r2SCAN-D4//ωB97X-D3(BJ) run on gas-phase dissociation TiCl2(OEt) → TiCl2 + OEt (remark: not checked against measurements; a structure keeps a stray imaginary mode) finished: bond dissociation energy (BDE) at 0 K = 4.56 eV